Formula & Symmetry & Case & Method & Remark & Result \\
\hline
reaction Mo(Cp)* → Mo* + (Cp)* on Si-terminated Mo3Si(110) & - & - & harmonic transition-state theory on optB88-vdW//rev-vdW-DF2 & the same calculation in rev-vdW-DF2 missed its lab check on barriers & log10 of the forward rate constant in s⁻¹ (200 °C) -12.9; log10 of the forward rate constant in s⁻¹ (300 °C) -8.4; log10 of the forward rate constant in s⁻¹ (400 °C) -5.2; log10 of the backward rate constant in s⁻¹ (300 °C, per site at unit coverages) 9.5 \\
quartz (SiO$_2$) & P3$_2$21, no. 154 & O interstitial, charge +1, spin 1/2, about C1 symmetry, nucleus: O with 1 O at 1.31 Å and 1 Si at 1.77 Å, part of the defect, 1.31 Å from the atom with the most spin & PBEsol on HSE06 geometries & - & isotropic ¹⁷O hyperfine coupling a -19.2 MHz; axial ¹⁷O hyperfine coupling b (A∥ = a + 2b) -74.8 MHz; quadrupole coupling eQVzz/h of ¹⁷O -13.3 MHz; net spin on the atom (in its Voronoi cell) 0.425 electrons \\